First-principles data

compound	case	method	remark	initial-state ΔBE(O 1s) vs. the O mean in the defect-free film [eV]	defect-induced initial-state shift in the O 1s binding energy of the same atom [eV]
amorphous In-Ga-Zn oxide (In:Ga:Zn = 10:1:1)	O atom (bonded to 3 In; 3.27 Å from the defect) at an O vacancy (charge +2; the missing O was bonded to 2 In and 2 Zn; nearest metals Zn at 2.2 Å, In at 2.3 Å, In at 2.5 Å, Zn at 2.5 Å and In at 3.4 Å)	r²SCAN	not checked against measurements; a learned potential made the glass; without the cell's charged background, about 0.2 eV higher per unit of positive charge; with the core hole its sign may differ	-0.22	0.06
amorphous GaZnO_x (Ga/Zn = 5/1)	O atom (bonded to 3 Ga and 1 Zn; 3.72 Å from the defect) at an O vacancy (charge +2; the missing O was bonded to 3 Ga; nearest metals Ga at 1.7 Å, Ga at 2.4 Å, Ga at 2.7 Å, Ga at 2.9 Å and Ga at 3.2 Å)	r²SCAN	not checked against measurements; a learned potential made the glass; without the cell's charged background, about 0.2 eV higher per unit of positive charge; with the core hole its sign may differ	0.33	0.17
amorphous InGaO_x (In/Ga = 1/2)	O atom (bonded to 3 Ga; 2.46 Å from the defect) at interstitial H (charge -1; as a hydroxyl; nearest metals Ga at 2.3 Å, Ga at 2.4 Å, Ga at 2.6 Å, Ga at 3.0 Å and In at 3.3 Å)	r²SCAN	not checked against measurements; a learned potential made the glass; metals trap two of the electrons, and in HSE06 such forms are almost never as stable as charge +1; without the cell's charged background, about 0.2 eV higher per unit of positive charge; with the core hole its sign may differ	0.12	-0.08
amorphous InZnO_x (In/Zn = 1/1)	O atom (bonded to 4 In and 1 Zn; to 3 In and 1 Zn without the defect; 3.89 Å from the defect) at an O vacancy with one H 2.2 Å away (charge -1; as H on metal; the missing O was bonded to 2 In and 1 Zn; the metals nearest to the vacant site are In at 1.6 Å, In at 1.8 Å, Zn at 2.3 Å, In at 3.2 Å and In at 3.3 Å)	r²SCAN	not checked against measurements; a learned potential made the glass; the structure isn't a minimum in HSE06; it may ionize in a larger cell; metals trap two of the electrons, and in HSE06 such forms are almost never as stable as charge +1; without the cell's charged background, about 0.2 eV higher per unit of positive charge; with the core hole its sign may differ	-0.31	0.05
amorphous InGaO_x (In/Ga = 2/1)	O atom (bonded to 3 In; 3.15 Å from the defect) at an O vacancy (charge +2; the missing O was bonded to 3 In; nearest metals In at 2.2 Å, In at 2.3 Å, In at 2.5 Å, In at 3.4 Å and In at 3.4 Å)	r²SCAN	not checked against measurements; a learned potential made the glass; without the cell's charged background, about 0.2 eV higher per unit of positive charge; with the core hole its sign may differ	-0.54	0.29
amorphous GaZnO_x (Ga/Zn = 2/1)	O atom (bonded to 2 Ga and 1 Zn; to 3 Ga and 1 Zn without the defect; 2.32 Å from the defect) at an O vacancy holding one H (charge -1; as H on metal; the missing O was bonded to 3 Ga; nearest metals Ga at 1.2 Å, Ga at 1.8 Å, Ga at 2.8 Å, Ga at 2.9 Å and Zn at 3.5 Å)	r²SCAN	not checked against measurements; a learned potential made the glass; metals trap two of the electrons; without the cell's charged background, about 0.2 eV higher per unit of positive charge; with the core hole its sign may differ	0.10	0.08
amorphous GaZnO_x (Ga/Zn = 1/1)	O atom (bonded to 2 Ga and 1 Zn; 3.14 Å from the defect) at an O vacancy (charge 0; the missing O was bonded to 2 Ga and 1 Zn; nearest metals Ga at 1.4 Å, Zn at 1.9 Å, Ga at 2.0 Å, Ga at 3.3 Å and Ga at 3.4 Å)	r²SCAN	not checked against measurements; a learned potential made the glass; with the core hole its sign may differ	-0.25	-0.34
a-InGaZnO4 at a low density of 5.24 g/cm³	O atom (bonded to 1 In, 1 Ga and 1 Zn; 2.32 Å from the defect) at interstitial H (charge +1; as a hydroxyl; nearest metals Zn at 2.5 Å, Zn at 2.6 Å, Ga at 3.3 Å, Zn at 3.4 Å and In at 3.4 Å)	r²SCAN	not checked against measurements; a learned potential made the glass; includes a lasting rearrangement of the glass; without the cell's charged background, about 0.2 eV higher per unit of positive charge; with the core hole its sign may differ	-0.16	0.11
amorphous In-Ga-Zn-O (In:Ga:Zn = 4:1:1)	O atom (bonded to 3 In; to 4 In without the defect; 2.60 Å from the defect) at an O vacancy (charge +2; the missing O was bonded to 4 In; nearest metals In at 2.2 Å, In at 2.4 Å, In at 2.5 Å, In at 2.7 Å and In at 3.6 Å)	r²SCAN	not checked against measurements; a learned potential made the glass; without the cell's charged background, about 0.2 eV higher per unit of positive charge; with the core hole its sign may differ	0.44	0.34
amorphous In-Zn oxide (In:Zn = 1:3)	O atom (bonded to 2 In and 2 Zn; 3.22 Å from the defect) at interstitial H (charge +1; as a hydroxyl; nearest metals Zn at 2.4 Å, Zn at 2.4 Å, Zn at 2.6 Å, In at 2.6 Å and In at 2.9 Å)	r²SCAN	not checked against measurements; a learned potential made the glass; without the cell's charged background, about 0.2 eV higher per unit of positive charge; with the core hole its sign may differ	0.14	0.23
amorphous InZnO_x (In/Zn = 5/1)	O atom (bonded to 4 In; 3.38 Å from the defect) (the higher in shift of 2 such) at interstitial H (charge +1; as a hydroxyl; nearest metals Zn at 2.4 Å, In at 2.6 Å, In at 2.7 Å, In at 3.0 Å and In at 3.1 Å)	r²SCAN	not checked against measurements; a learned potential made the glass; without the cell's charged background, about 0.2 eV higher per unit of positive charge; with the core hole its sign may differ	0.52	0.43
amorphous InGaO_x (In/Ga = 1/1)	O atom (bonded to 2 In and 2 Ga; 2.52 Å from the defect) at an O vacancy holding two H (charge +2; as one H on metal and a hydroxyl; the missing O was bonded to 3 In and 1 Ga; nearest metals In at 2.0 Å, In at 2.2 Å, Ga at 2.4 Å, In at 2.8 Å and In at 3.8 Å)	r²SCAN	not checked against measurements; a learned potential made the glass; without the cell's charged background, about 0.2 eV higher per unit of positive charge; with the core hole its sign may differ	0.65	0.34
amorphous In-Zn oxide (In:Zn = 1:2)	O atom (bonded to 1 In and 3 Zn; to 1 In and 2 Zn without the defect; 2.28 Å from the defect) at interstitial H (charge -1; as H on metal; nearest metals Zn at 1.6 Å, In at 1.9 Å, Zn at 2.1 Å, Zn at 2.6 Å and Zn at 3.2 Å)	r²SCAN	not checked against measurements; a learned potential made the glass; usually not the lowest form at this charge; without the cell's charged background, about 0.2 eV higher per unit of positive charge; with the core hole its sign may differ	-0.30	0.01
Ga2O3 with an amorphous structure	O atom (bonded to 3 Ga; 2.64 Å from the defect) at interstitial H (charge -1; as H on metal; nearest metals Ga at 1.6 Å, Ga at 2.5 Å, Ga at 3.0 Å, Ga at 3.2 Å and Ga at 3.3 Å)	r²SCAN	not checked against measurements; a learned potential made the glass; usually not the lowest form at this charge; includes a lasting rearrangement of the glass; without the cell's charged background, about 0.2 eV higher per unit of positive charge; with the core hole its sign may differ	-0.44	0.10
amorphous In-Ga-Zn-O (In:Ga:Zn = 2:1:2)	O atom (bonded to 2 In and 2 Ga; 3.41 Å from the defect) at interstitial H (charge +1; as a hydroxyl; nearest metals Zn at 2.5 Å, Zn at 2.5 Å, Ga at 2.5 Å, In at 2.7 Å and In at 3.2 Å)	r²SCAN	not checked against measurements; a learned potential made the glass; without the cell's charged background, about 0.2 eV higher per unit of positive charge; with the core hole its sign may differ	0.17	-0.01
amorphous GaZnO_x (Ga/Zn = 1/2)	O atom (bonded to 1 Ga and 3 Zn; 3.22 Å from the defect) at an O vacancy (charge +2; the missing O was bonded to 1 Ga and 2 Zn; nearest metals Zn at 2.3 Å, Zn at 2.6 Å, Ga at 2.9 Å, Zn at 3.1 Å and Zn at 3.1 Å)	r²SCAN	not checked against measurements; a learned potential made the glass; without the cell's charged background, about 0.2 eV higher per unit of positive charge; with the core hole its sign may differ	-0.13	0.09
amorphous In-Ga-Zn-O (In:Ga:Zn = 1:2:1)	O atom (bonded to 1 In, 2 Ga and 1 Zn; 2.67 Å from the defect) at interstitial H (charge -1; as H on metal; nearest metals Ga at 1.6 Å, Zn at 2.1 Å, In at 2.8 Å, Zn at 3.0 Å and Zn at 3.2 Å)	r²SCAN	not checked against measurements; a learned potential made the glass; usually not the lowest form at this charge; without the cell's charged background, about 0.2 eV higher per unit of positive charge; with the core hole its sign may differ	0.34	-0.14
amorphous In-Ga-Zn-O (In:Ga:Zn = 3:2:1)	O atom (bonded to 2 In, 1 Ga and 1 Zn; 2.89 Å from the defect) at an O vacancy (charge +2; the missing O was bonded to 3 In and 1 Zn; nearest metals In at 2.3 Å, In at 2.3 Å, Zn at 2.5 Å, In at 2.5 Å and Ga at 3.4 Å)	r²SCAN	not checked against measurements; a learned potential made the glass; includes a lasting rearrangement of the glass; without the cell's charged background, about 0.2 eV higher per unit of positive charge; with the core hole its sign may differ	0.34	0.02
amorphous InZnO_x (In/Zn = 2/1)	O atom (bonded to 2 In and 2 Zn; 2.72 Å from the defect) at interstitial H (charge -1; as H on metal; nearest metals Zn at 1.7 Å, In at 1.9 Å, In at 2.7 Å, In at 3.1 Å and In at 3.2 Å)	r²SCAN	not checked against measurements; a learned potential made the glass; usually not the lowest form at this charge; without the cell's charged background, about 0.2 eV higher per unit of positive charge; with the core hole its sign may differ	-0.04	-0.12
amorphous GaZnO_x (Ga/Zn = 1/5)	O atom (bonded to 2 Ga and 1 Zn; 3.20 Å from the defect) at an O vacancy holding two H (charge +2; as one H on metal and a hydroxyl; the missing O was bonded to 4 Zn; nearest metals Zn at 1.9 Å, Zn at 2.0 Å, Zn at 2.4 Å, Zn at 2.7 Å and Zn at 3.5 Å)	r²SCAN	not checked against measurements; a learned potential made the glass; without the cell's charged background, about 0.2 eV higher per unit of positive charge; with the core hole its sign may differ	0.90	0.26
amorphous In-Ga-Zn-O (In:Ga:Zn = 2:3:1)	O atom (bonded to 2 Ga and 1 Zn; 1.84 Å from the defect) at interstitial H (charge -1; as a hydroxyl; nearest metals Zn at 2.3 Å, Ga at 2.5 Å, In at 2.7 Å, In at 3.0 Å and Ga at 3.1 Å)	r²SCAN	not checked against measurements; a learned potential made the glass; it may ionize in a larger cell; metals trap two of the electrons, and in HSE06 such forms are almost never as stable as charge +1; includes a lasting rearrangement of the glass; without the cell's charged background, about 0.2 eV higher per unit of positive charge; with the core hole its sign may differ	0.16	-0.02
amorphous In-Ga-Zn-O (In:Ga:Zn = 1:3:2)	O atom (bonded to 1 In and 2 Ga; 3.55 Å from the defect) at an O vacancy (charge +2; the missing O was bonded to 3 Ga; nearest metals Ga at 1.9 Å, Ga at 2.1 Å, Ga at 2.4 Å, Ga at 3.3 Å and Ga at 3.3 Å)	r²SCAN	not checked against measurements; a learned potential made the glass; includes a lasting rearrangement of the glass; without the cell's charged background, about 0.2 eV higher per unit of positive charge; with the core hole its sign may differ	0.21	0.18
amorphous In-Ga-Zn oxide (In:Ga:Zn = 5:1:3)	O atom (bonded to 1 Ga and 2 Zn; to 1 In, 1 Ga and 1 Zn without the defect; 2.97 Å from the defect) at interstitial H (charge -1; as a hydroxyl; nearest metals Ga at 2.3 Å, Zn at 2.4 Å, In at 2.7 Å, Zn at 2.8 Å and In at 2.9 Å)	r²SCAN	not checked against measurements; a learned potential made the glass; it may ionize in a larger cell; metals trap two of the electrons, and in HSE06 such forms are almost never as stable as charge +1; includes a lasting rearrangement of the glass; without the cell's charged background, about 0.2 eV higher per unit of positive charge; with the core hole its sign may differ	-0.66	-0.02
amorphous In-Zn oxide (In:Zn = 1:5)	O atom (bonded to 1 In and 3 Zn; 2.96 Å from the defect) at an O vacancy (charge 0; the missing O was bonded to 2 In and 2 Zn; nearest metals In at 1.7 Å, Zn at 1.9 Å, Zn at 2.1 Å, In at 2.9 Å and Zn at 3.2 Å)	r²SCAN	not checked against measurements; a learned potential made the glass; it may ionize in a larger cell; with the core hole its sign may differ	0.57	0.00
amorphous In-Ga-Zn-O (In:Ga:Zn = 1:4:1)	O atom (bonded to 1 In and 2 Ga; 3.35 Å from the defect) at an O vacancy holding one H (charge +1; as H on metal; the missing O was bonded to 3 Ga; nearest metals Ga at 1.7 Å, Ga at 1.9 Å, Ga at 2.4 Å, Ga at 3.6 Å and Ga at 3.8 Å)	r²SCAN	not checked against measurements; a learned potential made the glass; without the cell's charged background, about 0.2 eV higher per unit of positive charge; with the core hole its sign may differ	-0.39	0.10
amorphous In-Ga-Zn oxide (In:Ga:Zn = 2:1:3)	O atom (bonded to 2 Ga and 1 Zn; 3.25 Å from the defect) at interstitial H (charge -1; as a hydroxyl; nearest metals Zn at 2.4 Å, Ga at 2.4 Å, Zn at 2.4 Å, Zn at 2.7 Å and Ga at 3.1 Å)	r²SCAN	not checked against measurements; a learned potential made the glass; it may ionize in a larger cell; metals trap two of the electrons, and in HSE06 such forms are almost never as stable as charge +1; without the cell's charged background, about 0.2 eV higher per unit of positive charge; with the core hole its sign may differ	0.39	0.06
amorphous In-Ga-Zn-O (In:Ga:Zn = 5:1:6)	O atom (bonded to 4 In; 3.94 Å from the defect) at an O vacancy holding one H (charge -1; as H on metal; the missing O was bonded to 2 In and 2 Zn; nearest metals Zn at 1.8 Å, In at 1.9 Å, In at 1.9 Å, Zn at 2.5 Å and Zn at 3.1 Å)	r²SCAN	not checked against measurements; a learned potential made the glass; the structure isn't a minimum in HSE06; metals trap two of the electrons, and in HSE06 such forms are almost never as stable as charge +1; without the cell's charged background, about 0.2 eV higher per unit of positive charge; with the core hole its sign may differ	0.45	0.02
amorphous In-Ga-Zn-O (In:Ga:Zn = 1:3:6)	O atom (bonded to 2 Ga and 1 Zn; 3.14 Å from the defect) at interstitial H (charge +1; as a hydroxyl; nearest metals Ga at 2.4 Å, Ga at 2.5 Å, Zn at 2.8 Å, In at 3.4 Å and Zn at 3.5 Å)	r²SCAN	not checked against measurements; a learned potential made the glass; without the cell's charged background, about 0.2 eV higher per unit of positive charge; with the core hole its sign may differ	0.03	0.20
amorphous In-Ga-Zn-O (In:Ga:Zn = 1:1:2)	O atom (bonded to 4 Zn; 2.88 Å from the defect) at interstitial H (charge -1; as a hydroxyl; nearest metals Zn at 2.4 Å, Zn at 2.5 Å, Zn at 2.6 Å, Zn at 2.7 Å and In at 2.8 Å)	r²SCAN	not checked against measurements; a learned potential made the glass; it may ionize in a larger cell; metals trap two of the electrons, and in HSE06 such forms are almost never as stable as charge +1; without the cell's charged background, about 0.2 eV higher per unit of positive charge; with the core hole its sign may differ	-0.19	-0.24